{"formula": "bare (110) face of NiAl", "case": "Cl atom (bonded to In) of intact adsorbed InCl3, coverage 1.08 per nm²", "xc": "RPBE ΔSCF on r²SCAN+rVV10 geometries", "remark": "not checked against measurements; a charge-transfer final state, so the main line may lie higher", "Cl 2p3/2 core-level shift (CLS) from Cl bound to In in gas-phase InCl3 after conversion to the vacuum scale by adding the adsorbate-free surface's work function [eV]": -3.11}
{"formula": "fragmentation of an isolated FeBr2(CO) molecule into FeBr2⁻ and CO upon electron attachment", "xc": "r²SCAN-D4//ωB97X-D3(BJ)", "remark": "not checked against measurements", "0 K thermochemical threshold energy [eV]": -1.38}
{"formula": "t-HfO2 (112) slab in vacuum (P42/nmc, 8 cation layers)", "case": "indexed on a 3.6 × 3.6 × 5.2 Å cell, in-plane lattice relaxed, with areas as cut, bare", "xc": "r²SCAN on r²SCAN+rVV10 geometries", "remark": "not checked against measurements; the film left that phase as it relaxed, and what it became depends on the search", "slab energy in excess of the bulk crystal divided by the total area of both surfaces [J m⁻²]": 1.277, "total energy relative to the bulk m-phase (P21/c) [meV per cation]": 509.7, "abs(E_vac(top face) − E_vac(bottom face)) [eV]": 0.02}
{"formula": "bixbyite In2O3", "sg": "Ia-3", "case": "interstitial O, net spin 0 μB at charge +2 and 1 μB at charge +1, in a metastable form at charge +2", "xc": "HISS", "remark": "a lower electronic state was found; one vibration describes it poorly; the host also self-traps holes; such barriers missed their lab check, and real ones can be far lower", "Eb,p (classical, CC diagram, q = +1 before capture) [eV]": 0.94}
{"formula": "amorphous Al2O3 with 7.2 OH per nm²", "case": "reaction O-H* + SiMe3(NEt2) → O-SiMe3* + HNEt2 (SiMe3(NEt2) = (diethylamino)trimethylsilane), 1.11 nm² cell, gas at 10 Pa", "xc": "transition-state theory on r²SCAN+rVV10", "remark": "this method missed its lab check on sticking probabilities; one patch of a glass that a learned potential made; the slab has a lower form", "log₁₀ of the net reaction rate per surface site (s⁻¹) at 150 °C, side reactions ignored": -3.0, "log₁₀ of the net reaction rate per surface site (s⁻¹) at 250 °C, side reactions ignored": -3.2, "log₁₀ of the net reaction rate per surface site (s⁻¹) at 350 °C, side reactions ignored": -3.2, "log₁₀ of the net reaction rate per surface site (s⁻¹) at 450 °C, side reactions ignored": -3.3}
{"formula": "the gas-phase dissociative electron attachment e⁻ + MeSO3H → CH3SO2 + OH⁻", "case": "parent molecule: methanesulfonic acid", "xc": "CCSD(T)//ωB97X-D3(BJ)", "remark": "not checked against measurements", "0 K thermochemical threshold energy [eV]": 2.01}
{"formula": "amorphous In-Ga-Zn-O (In:Ga:Zn = 1:3:2)", "case": "In atom (neighbours O at 2.10, 2.19, 2.24, 2.26 and 2.60 Å; nearest metal Ga at 2.99 Å; 2.18 Å from the defect) at an O vacancy holding one H (charge 0; as H on metal; the missing O was bonded to 1 In and 3 Ga; nearest metals Ga at 1.7 Å, In at 2.2 Å, Ga at 2.3 Å, Ga at 2.4 Å and Ga at 3.0 Å)", "xc": "DFT (r2SCAN)", "remark": "not checked against measurements; a learned potential made the glass; this method's Ga and In couplings were 30 to 70% too small in two measured radicals; the isotropic part lacks core polarization; this form is never the stable one in HSE06", "¹¹⁵In isotropic hyperfine coupling constant [MHz]": 1574, "weakest principal hyperfine coupling to the indium-115 nucleus [MHz]": 1514, "¹¹⁵In hyperfine coupling tensor principal component (intermediate in magnitude) [MHz]": 1518, "largest-magnitude principal value of the ¹¹⁵In hyperfine tensor [MHz]": 1689}
{"formula": "the gas-phase dissociation SeCl(NMe2)⁻ (in loosely held pieces) → SeCl + NMe2⁻", "xc": "ωB97M-V//ωB97X-D3(BJ)", "remark": "not checked against measurements", "energy of dissociation at 0 K [eV]": 3.46}
{"formula": "4H-SiC", "sg": "P63mc", "case": "Mg on Si's site, 4H polytype, quasi-cubic (k) Si site, charge -2, no free-carrier scattering, 1e20 defects/cm³", "xc": "r²SCAN + T-matrix and Boltzmann transport", "remark": "this method missed its lab check on dopants that give free carriers; the defect's scattering is probably a little low", "average phonon-defect scattering rate at 2 THz due to force-constant changes only [ns⁻¹]": 0.078, "average phonon-defect scattering rate at 3 THz due to force-constant changes only [ns⁻¹]": 0.40, "average phonon-defect scattering rate at 4 THz due to force-constant changes only [ns⁻¹]": 1.4, "average phonon-defect scattering rate at 6 THz due to force-constant changes only [ns⁻¹]": 21, "average phonon-defect scattering rate at 8 THz due to force-constant changes only [ns⁻¹]": 140, "average phonon-defect scattering rate at 12 THz due to force-constant changes only [ns⁻¹]": 67}
{"formula": "dissociation of adsorbed CHNH into HCN* and H* on Al-terminated θ-CuAl2(001)", "xc": "rev-vdW-DF2", "N-H bond length in the transition state (breaking bond) [Å]": 1.67, "abs(ν_imag) at the TS, rigid slab [cm-1]": 834, "net atomic Bader charges summed over the adsorbate in the transition state [e]": -2.32, "zero-point energy correction to the forward activation energy [eV]": -0.20}
{"formula": "amorphous In-Ga-Zn-O (In:Ga:Zn = 1:2:1)", "case": "In atom (bonded to 6 O; 3.65 Å from the defect) at an O vacancy holding one H (charge -1; as H on metal; the missing O was bonded to 1 In and 2 Ga; nearest metals In at 1.6 Å, Ga at 1.7 Å, Ga at 2.0 Å, Zn at 3.4 Å and In at 3.8 Å)", "xc": "DFT (r2SCAN)", "remark": "not checked against measurements; a learned potential made the glass; metals trap two of the electrons, and in HSE06 such forms are almost never as stable as charge +1; without the cell's charged background, about 0.2 eV higher per unit of positive charge; with the core hole its sign may differ", "In 1s BE shift (initial state only) vs. mean In BE of the defect-free film [eV]": -0.03, "In 1s binding energy shift in the initial-state approximation, relative to the same atom without the defect [eV]": -0.10}
{"formula": "H3O⁺-mediated Si–N hydrolysis in the SiN_x cluster model Si(OH)3-NHSiH3 in aqueous acid", "case": "3 further explicit waters, etchant at 1 mol/L, associative path", "xc": "LC-ωPBE-D3(BJ)/SMD//B3LYP-D4", "remark": "this method missed its lab check", "ΔG of the reactant complex vs. separated reactants (25 °C) [kJ/mol]": 27.8, "G(TS1) − G(separated reactants) for Si–O formation at 25 °C [kJ/mol]": 42.6, "Gibbs free energy of the first intermediate (adduct) relative to the separated reactants at 25 °C [kJ/mol]": 25.2, "Gibbs energy ΔG of the 2nd intermediate (addition complex) relative to the infinitely separated reactants at 25 °C [kJ/mol]": 38.8, "G_rel of the 3rd TS (Si-N bond-breaking step, T = 25 °C, zero at isolated reactants) [kJ/mol]": 47.5, "G(product complex) − G(separated reactants) at 25 °C [kJ/mol]": -23.3}